At the HSE06 level, a (101̄0)-oriented wurtzite InSb surface (16.2 Å thin film) shows an E_vac − E_VBM of 4.87 eV. In the lab, InSb (F-43m) shows an ionisation energy of 4.8 eV (photoemission threshold).